First-principles data

Hf2Pt9Sb (space group P4/mmm)
functional: r2SCAN
interband ε2 (3 eV): 26
interband ε2 (5 eV): 9.9

MgIrGe (space group P4/nmm)
functional: r2SCAN
interband ε2 (3 eV): 9.9
interband ε2 (5 eV): 8.5

ScCu5Sn2 (space group P4/mmm)
functional: r2SCAN
interband ε2 (3 eV): 13
interband ε2 (5 eV): 7.3

Sc5TiNi6 (space group Immm)
functional: r2SCAN
interband ε2 (0.5 eV): 34
interband ε2 (0.75 eV): 21
interband ε2 (1 eV): 20
interband ε2 (1.25 eV): 12
interband ε2 (1.5 eV): 9.6
interband ε2 (2 eV): 8.8

BaLaPd4Sn2 (space group P-6m2)
functional: r2SCAN
interband ε2 (0.5 eV): 32
interband ε2 (0.75 eV): 22
interband ε2 (1 eV): 15
interband ε2 (1.25 eV): 8.1
interband ε2 (1.5 eV): 6.6
interband ε2 (2 eV): 7.5

VPt2Zn (space group P4/mmm)
functional: r2SCAN
interband ε2 (0.5 eV): 53
interband ε2 (0.75 eV): 41
interband ε2 (1 eV): 49
interband ε2 (1.25 eV): 40
interband ε2 (1.5 eV): 33
interband ε2 (2 eV): 25

Y3Rh2Sn3 (space group Cmcm)
functional: r2SCAN
interband ε2 (3 eV): 11
interband ε2 (5 eV): 8.0

TiMo2 (space group Fmmm)
functional: r2SCAN
interband ε2 (3 eV): 20
interband ε2 (5 eV): 16

Ca6Ag5Au (space group Cmmm)
functional: r2SCAN
interband ε2 (3 eV): 4.0
interband ε2 (5 eV): 3.0

Nb2VMo8 (space group P1)
functional: r2SCAN
interband ε2 (3 eV): 22
interband ε2 (5 eV): 18

Sr2Al2Br (space group R-3m)
functional: r2SCAN+rVV10
interband ε2 (3 eV): 9.3
interband ε2 (5 eV): 3.6

Sr2Mg3In4 (space group Cmce)
functional: r2SCAN
interband ε2 (0.5 eV): 82
interband ε2 (0.75 eV): 66
interband ε2 (1 eV): 43
interband ε2 (1.25 eV): 36
interband ε2 (1.5 eV): 27
interband ε2 (2 eV): 16

Ca2AgAtO6 (space group R3)
functional: r2SCAN
interband ε2 (0.5 eV): 4.9
interband ε2 (0.75 eV): 5.7
interband ε2 (1 eV): 8.6
interband ε2 (1.25 eV): 9.0
interband ε2 (1.5 eV): 8.2
interband ε2 (2 eV): 2.1

Ca3Pd5Zn2 (space group P4/mbm)
functional: r2SCAN
interband ε2 (0.5 eV): 60
interband ε2 (0.75 eV): 36
interband ε2 (1 eV): 34
interband ε2 (1.25 eV): 23
interband ε2 (1.5 eV): 15
interband ε2 (2 eV): 13

Sc2MgGa (space group Fm-3m)
functional: r2SCAN
interband ε2 (3 eV): 12
interband ε2 (5 eV): 7.7

SrMgPdSi2 (space group I-4m2)
functional: r2SCAN
interband ε2 (0.5 eV): 21
interband ε2 (0.75 eV): 28
interband ε2 (1 eV): 22
interband ε2 (1.25 eV): 13
interband ε2 (1.5 eV): 10
interband ε2 (2 eV): 12

ordered Hf0.5Zr0.5In (space group P4/mmm)
functional: r2SCAN
interband ε2 (3 eV): 16
interband ε2 (5 eV): 12

LaCr2Si2C (space group P4/mmm)
functional: r2SCAN
interband ε2 (0.5 eV): 47
interband ε2 (0.75 eV): 38
interband ε2 (1 eV): 31
interband ε2 (1.25 eV): 27
interband ε2 (1.5 eV): 23
interband ε2 (2 eV): 18

Zr2Sb (space group Pnma)
functional: r2SCAN
interband ε2 (0.5 eV): 55
interband ε2 (0.75 eV): 44
interband ε2 (1 eV): 31
interband ε2 (1.25 eV): 27
interband ε2 (1.5 eV): 23
interband ε2 (2 eV): 17

ScZrFeCu (space group F-43m)
functional: r2SCAN
interband ε2 (3 eV): 13
interband ε2 (5 eV): 6.8

Sr2Ni5Ga4 (space group Fmmm)
functional: r2SCAN
interband ε2 (0.5 eV): 94
interband ε2 (0.75 eV): 69
interband ε2 (1 eV): 32
interband ε2 (1.25 eV): 17
interband ε2 (1.5 eV): 15
interband ε2 (2 eV): 11

Sr4Pt (space group Cmce)
functional: r2SCAN+rVV10
interband ε2 (3 eV): 2.2
interband ε2 (5 eV): 2.1

CaYAg2 (space group P4/mmm)
functional: r2SCAN
interband ε2 (0.5 eV): 58
interband ε2 (0.75 eV): 44
interband ε2 (1 eV): 13
interband ε2 (1.25 eV): 10
interband ε2 (1.5 eV): 6.5
interband ε2 (2 eV): 4.8

SrLaRh (space group R-3m)
functional: r2SCAN+rVV10
interband ε2 (0.5 eV): 46
interband ε2 (0.75 eV): 31
interband ε2 (1 eV): 26
interband ε2 (1.25 eV): 21
interband ε2 (1.5 eV): 17
interband ε2 (2 eV): 12